LiHgBr3 (C2/m) / rVV10 (remark: without LO-TO splitting) / highest Γ-point phonon frequency 271 cm-1
V5Pt (Cmmm) / HISS (remark: without LO-TO splitting) / highest Γ-point phonon frequency 369 cm-1
Li5AgCu4 (#65), [100] axis strained by -2.25%, remaining dimensions unchanged / r2SCAN (remark: without LO-TO splitting) / highest Γ-point phonon frequency 458 cm-1
In4PN2Sb (#115) / PBEsol (remark: without LO-TO splitting) / highest Γ-point phonon frequency 442 cm-1